First-principles data

According to r²SCAN+D3(BJ), Ag2CuSn (Pm) (remark: doubtful: it includes the strain energy of another functional's geometry) has a formation enthalpy of 0.07 eV/atom. According to DFT (PBEsol), BeAg2SnSe4 (I-4) has a reciprocal of the direction-averaged inverse hole effective mass of 0.184 m_e, a Hill shear modulus of 18.56 GPa, an E_VRH of 50.47 GPa, an elastic stiffness coefficient c11 of 78.70 GPa and an elastic stiffness coefficient c12 of 53.57 GPa. According to DFT (PBEsol), AlB3P2As2 (P3m1) has a θ_D^el of 561.6 K. At the SevenNet-0 (machine-learned potential) level, a neutral C interstitial in Nb2WCrC2 (P4mm) (24-atom cell, from the pure elements) shows a defect formation energy of -0.46 eV. According to HSE06 hybrid DFT, Pb2CdSnTe4 (R3m) has a theoretical direct gap E_g,dir of 0.958 eV. At the r2SCAN meta-GGA level, W2IrRh (P4/mmm) shows a near-Fermi-level density of states (DOS, window half-width ≈ 0.2 eV) of 0.414 states/eV per atom and an average electron speed at the Fermi level of 7.674 10⁵ m/s. According to vdW-DF-cx, a (110)-oriented surface of B27 titanium monosilicide (7.9 Å film) has a WF of 3.92 eV. At the r²SCAN+SOC level, MgAgZn2 (I4/mmm) shows a near-Fermi-level density of states (DOS, window half-width ≈ 0.4 eV) of 0.251 states/eV per atom. According to HSE06 hybrid DFT, La2Ir5Ni5 (Pmmm) has a near-Fermi-level density of states (DOS, window half-width ≈ 0.4 eV) of 0.555 states/eV per atom. At the DFT-LDA level, Fe2Co3Ge (P-3m1) (remark: doubtful: it includes the strain energy of another functional's geometry) shows a formation enthalpy of -0.09 eV/atom. At the vdW-DF-cx level, RuSn2 (I4/mcm) shows a near-Fermi-level density of states (DOS, window half-width ≈ 0.2 eV) of 0.681 states/eV per atom. At the DFT (PBEsol) level, a (100)-oriented surface of InGa3Al2As6 (C2) (12.1 Å film) shows a theoretical direct gap E_g,dir of 0.927 eV. According to r²SCAN+D3(BJ), VPtS4 (C2/m) has a net magnetic moment μ of 0.17 μB/atom. According to DFT (PBEsol), a neutral Sn vacancy in SrNiSnGe2 (I4mm) (25-atom cell) has a near-Fermi-level density of states (DOS, window half-width ≈ 0.4 eV) of 0.391 states/eV per atom. According to DFT (PBEsol), a (11-20)-oriented surface of Cs3F2Cl (P-3m1) (11.0 Å film) has an E_surf of 0.20 J/m². According to r²SCAN+rVV10, Ti3Ir2NiGa2Si (Amm2) has a V/N of 14.2 Å^3/atom. According to r2SCAN meta-GGA, Sc3Pt2 (P-3m1) has a near-Fermi-level density of states (DOS, window half-width ≈ 0.2 eV) of 0.494 states/eV per atom. At the MACE-MPA-0 (machine-learned potential) level, Mn3CdGe2 (P6/mmm) (remark: doubtful: it relaxed to a cell whose proportions differ from the given one's by over 8%) shows a Hill shear modulus of 54.18 GPa, an E_VRH of 133.5 GPa, an elastic stiffness coefficient c11 of 154.3 GPa, an elastic stiffness coefficient c12 of 43.78 GPa, an elastic stiffness coefficient c13 of 49.29 GPa and an elastic stiffness coefficient c33 of 154.3 GPa. At the r2SCAN meta-GGA level, a (010)-oriented surface of Pd13Si2 (P-1) (12.0 Å film) shows an E_surf of 1.61 J/m². At the r2SCAN meta-GGA level, Pb4STeSe2 (P21/m) shows a theoretical bandgap of 0.79 eV. At the r²SCAN+SOC level, a (100)-oriented surface of Ta2Ge (Pnma) (13.6 Å film) shows a near-Fermi-level density of states (DOS, window half-width ≈ 0.2 eV) of 0.471 states/eV per atom. According to HSE06 hybrid DFT, a (100)-oriented film of MgLa2P2 (about 12 Å thick (on the ordered crystal's own axes), with Sm for the outermost La) has a WF of 2.87 eV. According to r2SCAN meta-GGA, the (010) surface of Au5Ag (Cmmm) (12.4 Å film) has a near-Fermi-level density of states (DOS, window half-width ≈ 0.2 eV) of 0.271 states/eV per atom. At the r2SCAN meta-GGA level, neutral As on the Se site (As_{Se}) in La4As3Se (P2/c) (32-atom cell) shows an average outward displacement of the defect's nearest neighbors of -0.044 Å and a maximum change in position of a host atom of 0.051 Å.